{"formula": "bare Pt(111) substrate", "case": "ordered monolayer of the sulfonic acid C12H26O3S (R-SO3H → RSO3* + ½ H2, R = dodecyl)", "xc": "rev-vdW-DF2", "remark": "not checked against measurements; a small difference, which magnifies errors; at one density or more, includes a rearrangement of the surface", "energy change per molecule added on taking the packing density from 3.75 to 4.28 per nm² (negative if energy is released) [eV]": -0.8, "energy change per molecule added on taking the packing density from 4.28 to 5.00 per nm² (negative if energy is released) [eV]": -1.1}
{"formula": "pristine GaN(101̄0)", "case": "ordered monolayer of the amine C8H19N (R-NH2 → RNH2*, R = octyl)", "xc": "r2SCAN+rVV10 on rev-vdW-DF2 geometries", "remark": "not checked against measurements; a small difference, which magnifies errors; at one density or more, protons moved, so the layer isn't quite the equation's product", "energy change per molecule added on taking the packing density from 2.43 to 3.04 per nm² (negative if energy is released) [eV]": -3.8, "energy change per molecule added on taking the packing density from 3.04 to 4.06 per nm² (negative if energy is released) [eV]": -2.0}
{"formula": "bare rutile SnO2(110)", "case": "ordered monolayer of the thiol C11H24S (R-SH → RS* + H*, R = undecyl, H* on a surface anion)", "xc": "BEEF-vdW on rev-vdW-DF2 geometries", "remark": "not checked against measurements; sensitive to the slab's thickness; a small difference, which magnifies errors", "energy change per molecule added on taking the packing density from 2.33 to 3.11 per nm² (negative if energy is released) [eV]": -1.3, "energy change per molecule added on taking the packing density from 3.11 to 4.66 per nm² (negative if energy is released) [eV]": -0.3}
{"formula": "bare β-Ga2O3(010)", "case": "ordered monolayer of the sulfonic acid C10H5F17O3S (R-SO3H → RSO3* + H*, R = 1H,1H,2H,2H-perfluorodecyl, H* on a surface anion)", "xc": "r2SCAN+rVV10 on rev-vdW-DF2 geometries", "remark": "not checked against measurements; the uncoated surface has a lower, rebuilt form; a small difference, which magnifies errors", "energy change per molecule added on taking the packing density from 1.46 to 2.91 per nm² (negative if energy is released) [eV]": -3.5}
{"formula": "bare Al(111) substrate", "case": "ordered monolayer of the phosphonic acid C6H2F5O3P (R-PO(OH)2 → RPO3H* + ½ H2, R = pentafluorophenyl)", "xc": "rev-vdW-DF2", "remark": "not checked against measurements; a thicker slab binds a little more weakly; a small difference, which magnifies errors", "energy change per molecule added on taking the packing density from 2.90 to 3.63 per nm² (negative if energy is released) [eV]": -3.3, "energy change per molecule added on taking the packing density from 3.63 to 4.15 per nm² (negative if energy is released) [eV]": -2.6}
{"formula": "bare tetragonal SrTiO3(001), TiO2-ended", "case": "ordered monolayer of the alcohol C12H26O (R-OH → RO* + H*, R = dodecyl, H* on a surface anion)", "xc": "rev-vdW-DF2", "remark": "not checked against measurements; a small difference, which magnifies errors; at one density or more, protons moved, so the layer isn't quite the equation's product", "energy change per molecule added on taking the packing density from 3.30 to 4.95 per nm² (negative if energy is released) [eV]": -2.0}
{"formula": "pristine AlN(101̄0)", "case": "ordered monolayer of the sulfonic acid C8H18O3S (R-SO3H → RSO3* + H*, R = octyl, H* on a surface anion)", "xc": "rev-vdW-DF2", "remark": "not checked against measurements; a small difference, which magnifies errors", "energy change per molecule added on taking the packing density from 2.59 to 3.24 per nm² (negative if energy is released) [eV]": -5.9, "energy change per molecule added on taking the packing density from 3.24 to 4.32 per nm² (negative if energy is released) [eV]": -3.0}
{"formula": "bare Au(111) substrate", "case": "ordered monolayer of the sulfonic acid C4H10O3S (R-SO3H → RSO3* + ½ H2, R = butyl)", "xc": "optB88-vdW on rev-vdW-DF2 geometries", "remark": "not checked against measurements; without the herringbone reconstruction; a small difference, which magnifies errors", "energy change per molecule added on taking the packing density from 3.43 to 3.92 per nm² (negative if energy is released) [eV]": -1.1, "energy change per molecule added on taking the packing density from 3.92 to 4.58 per nm² (negative if energy is released) [eV]": -0.8}